First-principles data

* MgSc4Ir2Cu in No. 166, neutral Cu monovacancy, simulation box of 32 atoms: EV93 density of states within about 0.4 eV of the Fermi energy 0.695 states/eV per atom